crystal & symmetry & theory & result \\
\hline
YBr$_2$Cl & No. 12 & r2SCAN+rVV10 & in-plane conduction-band effective mass 1.4 m_e; m*$_{DOS}$ (electrons) 2.9 m_e; N$_c$ at 300 K 1.2e+20 cm⁻³; gap to the next-higher conduction band 0.04 eV; hole effective mass 1.9 m_e; in-plane hole effective mass 2.6 m_e \\
CdPoI & No. 12 & r2SCAN+rVV10 & in-plane conduction-band effective mass 0.23 m_e; m*$_{DOS}$ (electrons) 0.36 m_e; N$_c$ at 300 K 5.4e+18 cm⁻³; gap to the next-higher conduction band 1.18 eV; hole effective mass 0.42 m_e; in-plane hole effective mass 0.32 m_e \\
V$_2$O$_3$(OH)$_2$ & No. 12 & r2SCAN+U+rVV10 & in-plane conduction-band effective mass 2.8 m_e; m*$_{DOS}$ (electrons) 5.8 m_e; N$_c$ at 300 K 3.5e+20 cm⁻³; energy offset of the next same-spin conduction band 0.35 eV; absolute energy difference between the majority- and minority-spin conduction band edges 0.84 eV; hole effective mass 3.6 m_e \\
Y(OH)$_2$Br & No. 11 & r2SCAN+rVV10 & in-plane conduction-band effective mass 1.4 m_e; m*$_{DOS}$ (electrons) 1.2 m_e; N$_c$ at 300 K 3.5e+19 cm⁻³; gap to the next-higher conduction band 0.71 eV; hole effective mass 1.6 m_e; in-plane hole effective mass 1.1 m_e \\
BiSbBr$_6$ & No. 5 & r2SCAN+rVV10 & in-plane conduction-band effective mass 0.52 m_e; m*$_{DOS}$ (electrons) 0.86 m_e; N$_c$ at 300 K 2e+19 cm⁻³; gap to the next-higher conduction band 0.54 eV; hole effective mass 2.0 m_e; in-plane hole effective mass 2.5 m_e \\
Tl$_2$BrF$_3$ & No. 12 & r2SCAN+rVV10 & in-plane conduction-band effective mass 0.64 m_e; m*$_{DOS}$ (electrons) 0.63 m_e; N$_c$ at 300 K 1.3e+19 cm⁻³; gap to the next-higher conduction band 0.84 eV; hole effective mass 3.3 m_e; in-plane hole effective mass 3.6 m_e \\
Ag$_2$PuBr$_8$ & No. 12 & r2SCAN+rVV10 & in-plane conduction-band effective mass 7.9 m_e; m*$_{DOS}$ (electrons) 8.5 m_e; N$_c$ at 300 K 6.2e+20 cm⁻³; energy offset of the next same-spin conduction band 0.12 eV; hole effective mass 1.9 m_e; in-plane hole effective mass 1.4 m_e \\
Cr$_2$MoO$_8$ & No. 35 & r2SCAN+U+rVV10 & in-plane conduction-band effective mass 1.1 m_e; m*$_{DOS}$ (electrons) 3.4 m_e; N$_c$ at 300 K 1.6e+20 cm⁻³; energy offset of the next same-spin conduction band 0.08 eV; hole effective mass 11 m_e; in-plane hole effective mass 8.8 m_e \\
monoclinic SiAs & C2/m & r2SCAN+rVV10 & in-plane conduction-band effective mass 0.34 m_e; m*$_{DOS}$ (electrons) 0.85 m_e; N$_c$ at 300 K 2e+19 cm⁻³; gap to the next-higher conduction band 0.01 eV; hole effective mass 0.67 m_e; in-plane hole effective mass 0.96 m_e \\
CdSbI & No. 11 & r2SCAN+rVV10 & in-plane conduction-band effective mass 0.20 m_e; m*$_{DOS}$ (electrons) 0.32 m_e; N$_c$ at 300 K 4.4e+18 cm⁻³; gap to the next-higher conduction band 0.51 eV; hole effective mass 0.56 m_e; in-plane hole effective mass 0.39 m_e \\
SrCI & C2/m & r2SCAN+rVV10 & in-plane conduction-band effective mass 0.76 m_e; m*$_{DOS}$ (electrons) 1.9 m_e; N$_c$ at 300 K 6.8e+19 cm⁻³; gap to the next-higher conduction band 1.50 eV; hole effective mass 1.3 m_e; in-plane hole effective mass 1.1 m_e \\
AgPSe$_4$ & No. 15 & r2SCAN+rVV10 & in-plane conduction-band effective mass 1.1 m_e; m*$_{DOS}$ (electrons) 1.5 m_e; N$_c$ at 300 K 4.8e+19 cm⁻³; gap to the next-higher conduction band 0.83 eV; hole effective mass 0.60 m_e; in-plane hole effective mass 0.70 m_e \\